Simulation summary

Q: What does HSE06 give for Hf on Al's site next to a vacancy of Al in wurtzite AlN in P63mc (charge -1, spin 1/2, about C1 symmetry, nucleus: Al with 4 N at 1.87 to 1.89 Å, 1.89 Å from the atom with the most spin) (remark: the sign means little, as η is near 1)?
A: The ²⁷Al C<sub>Q</sub> is -4.37 MHz and the asymmetry parameter η is 0.95.

Q: What does r²SCAN on HSE06 geometries give for N on O's site next to Si on Al's site in α-Al2O3 in R-3c (charge -1, spin 1/2, about C1 symmetry, nucleus: Al with 6 O at 1.84 to 1.97 Å, 3.34 Å from the atom with the most spin) (remark: this charge is never the stable one)?
A: The ²⁷Al C<sub>Q</sub> is 2.18 MHz and the ∫(ρ↑ − ρ↓) dV over the atom's Voronoi cell is 0.006 electrons.